Crystal	Case	Functional	Remark	Result
bare (100) face of TiN	C atom (bonded to 3 H and C) of intact adsorbed butanal, adsorption density 0.86 nm⁻²	r2SCAN on r2SCAN+rVV10 geometries	the hole is probably overscreened in this small cell; a charge-transfer final state, so the main line may lie higher	Q_Bader of C (final state, incl. core-hole charge) -1.15 e; extra electrons in the adsorbate's Bader volumes with the core hole relative to the ground state (overestimate of charge transfer) 0.57
bare (110) face of RuAl	C atom (in C8H10O2Ru; bonded to 3 H and C; one of 2 alike) of reacted tricarbonyl(2,3-dimethylbutadiene)ruthenium (split into C8H10O2Ru (on Al and Ru) and CO (on Ru)), adsorption density 1.00 nm⁻²	r2SCAN on r2SCAN+rVV10 geometries	other products may be lower	atoms-in-molecules (AIM) charge on C in the ground state 0.02 e; max–min spread in initial-state C 1s chemical shifts among like atoms 0.12 eV